Calculated properties

Al2 Ga1 In1 O6 in C2/c, (0 0 1) surface, film thickness 5.2 Å by DFT (PBEsol) -> electron affinity 5.30 eV
Co2 Y1 Zr1 in P4/mmm, (1 1 0) surface, film thickness 4.5 Å by HSE06 hybrid DFT -> net magnetic moment 0.24 μB/atom